Simulation summary

We ran ωB97X-D3(BJ) on the encounter complex of BBr3 and GeH2 preceding the gas-phase insertion that yields BBr2GeH2Br (singlet spin state) and found that its d(B–Br) for the bond broken by the reaction is 2.09 Å, its Mayer bond order for the boron–bromine bond that undergoes cleavage in the reaction is 0.86, its B-Ge bond distance (bond that forms during the reaction) is 2.59 Å, its B–Ge Mayer BO (bond made in the reaction) is 0.19, its Ge-Br bond distance (bond that forms during the reaction) is 2.50 Å and its Ge–Br Mayer BO (bond made in the reaction) is 0.61.